Calculated properties

With DFT (PBEsol), we obtain for In$_{2}$Cu$_{2}$Te$_{3}$S (space group C2) a Hill shear modulus of 21.79 GPa, a Hill Young's modulus E$_{H}$ of 57.83 GPa, a frequency of the highest optical mode at Γ in the computed cell of 291.0 cm⁻¹, an energy of mixing ΔE$_{mix}$ (reference states: CuInS$_{2}$ and CuInTe$_{2}$, both in space group I$\bar{4}$2d) of 17.88 meV per atom, a ν$_{H}$ of 0.327 and an isotropic aggregate V$_{P}$ of 3.788 km/s. Calculations on ZnHgCdSnS$_{4}$ (space group Pm) with DSH+SOC yield a theoretical band gap of 2.55 eV. Calculations on AcCuTeO6 (space group P312) (+2.4% shear strain between [11-20] and [0001]) with r2SCAN meta-GGA (remark: without LO-TO splitting) yield a highest optical phonon frequency at Γ of 711 cm⁻¹. With HSE06 hybrid DFT, we obtain for CoAuTe$_{2}$ (space group P6$_{3}$/mmc) a heat of formation of -0.15 eV per atom. With SevenNet-0 (machine-learned potential), we obtain for NbS (space group P$\bar{6}$m2) (+2% isotropic strain within the (10$\bar{1}$0) plane) a lowest optical-branch frequency at the BZ center (negative for an imaginary mode) of 188.2 cm⁻¹. With mBEEF, we obtain for BiNaK$_{2}$ (space group F$\bar{4}$3m) an electron effective mass m* of 0.07 m_0. With r2SCAN+SOC, we obtain for AgCo$_{2}$Y (space group P4/mmm) a density of states within about 0.2 eV of the Fermi energy of 0.610 states/eV per atom, a largest local magnetic moment (spin contribution) of 1.255 Bohr magnetons and a magnitude of the largest atomic orbital magnetic moment of 0.080 Bohr magnetons. Calculations on Pt4AgTi3Cu2 (space group Pmmm) with DFT (PBEsol) yield a bulk elastic modulus of 194 GPa. Calculations on Bi$_{2}$Sr$_{2}$RbCs (space group P4mm) with DFT (PBEsol) yield an elastic-constant Debye temperature T$_{D}$ of 112.0 K. Calculations on Nb4B2SnTe (space group P-6m2) (-1.2% uniaxial strain along [11-20]) with r2SCAN meta-GGA yield a density of states within about 0.2 eV of the Fermi energy of 0.389 states/eV per atom, an energy relative to the unstrained structure of 1.385 meV per atom and a uniaxial stress (+ tensile, − compressive) of -2.346 GPa. With HSE06 hybrid DFT, we obtain for Sn$_{2}$Au$_{2}$Ba (space group I4/mmm) ([110], [001] shear strain component = +3%) a lowest optical-branch frequency at the BZ center (negative for an imaginary mode) of 45.86 cm⁻¹. Calculations on BeHgCd2S4 (space group R3m) with HSE06 hybrid DFT yield a C$_{13}$ of 47.74 GPa, a C$_{33}$ of 133.7 GPa, a C$_{44}$ of 18.17 GPa, a ν$_{H}$ of 0.378, an isotropic aggregate V$_{P}$ of 4.069 km/s and a polycrystalline transverse sound velocity of 1.800 km/s. With evGW0@r2SCAN, we obtain for CdPb$_{2}$O$_{2}$I$_{2}$ (space group C2/m) a theoretical band gap of 3.02 eV. With DFT-LDA, we obtain for InScTe$_{2}$ (space group C2/m) a mean atomic volume of 28.3 Å³ per atom. Calculations on Al$_{3}$Ga$_{3}$P$_{2}$As$_{4}$ (space group P3m1) with PET-MAD-S 1.6 (machine-learned potential) yield a heat of formation of -0.54 eV per atom. Calculations on Pd$_{2}$Nb (space group Immm) with DFT (PBEsol) yield a heat of formation of -0.46 eV per atom. With r2SCAN meta-GGA, we obtain for ZnAuNi$_{2}$ (space group C2/m) a theoretical band gap of 0.00 eV. Calculations on CdHe$_{2}$HfF$_{6}$ (space group Fm$\bar{3}$m) with HSE06 hybrid DFT (remark: doubtful) yield a direction-averaged hole mass m$_{h}$ (harmonic mean) of 0.953 m_0. Calculations on In$_{2}$CdGeAs$_{4}$ (space group I$\bar{4}$2m) with HSE06 hybrid DFT yield a heat of formation of -0.26 eV per atom. With HSE06 hybrid DFT, we obtain for Zn$_{2}$RuGe (space group P6$_{3}$/mmc) a bulk elastic modulus of 135 GPa. Calculations on Cd$_{3}$MgSeTe$_{3}$ (space group P3m1) with DFT-LDA yield a theoretical band gap of 0.61 eV. With r2SCAN meta-GGA, we obtain for Zn$_{3}$Si (space group Pmmm) a heat of formation of 0.23 eV per atom. With HSE06 hybrid DFT, we obtain for ordered Mo$_{0.75}$W$_{0.25}$O$_{3}$ (space group Cm) a ρ of 4.923 g/cm^3, an average nearest-neighbour interatomic distance of 1.740 angstrom, a unit cell dimension a of 10.66 angstrom, a b lattice parameter of 10.65 angstrom, a lattice parameter c of 3.943 angstrom and an angle between the a and c axes of the conventional cell of 90.06 °. With PBE0, we obtain for HgZn$_{3}$Ca$_{4}$As$_{4}$ (space group P1) a theoretical minimum direct energy gap of 2.021 eV.